According to evGW0@r2SCAN, V2O5 (P-1, no. 2) has a calculated VBM–CBM gap of 3.87 eV. Experimentally, V2O5 (Pmmn) has a band gap of 2.1 eV.